We ran r2SCAN on HSE06 geometries on Sn on Ga's site next to a vacancy of Ga in wurtzite GaN (P63mc) (charge 0, spin 1, about Cs symmetry, nucleus: Ga with 4 N at 1.93 to 1.95 Å, 1.93 Å from the atom with the most spin, mean of 2 alike) and found that its CQ(⁶⁹Ga) is 10.8 MHz and its local spin population from Voronoi analysis is -0.006 electrons.

When Be on Ga's site next to Be on Ga's site in β-Ga2O3 (C2/m) (charge -1, spin 1/2, on the Ga site with 4 O at a mean 1.84 Å and the Ga site with 4 O at a mean 1.84 Å, about Cs symmetry, nucleus: Ga with 6 O at 1.94 to 2.06 Å, 3.22 Å from the atom with the most spin) is calculated with r2SCAN on HSE06 geometries, the CQ(⁶⁹Ga) is 7.31 MHz and the local spin population from Voronoi analysis is -0.001 electrons.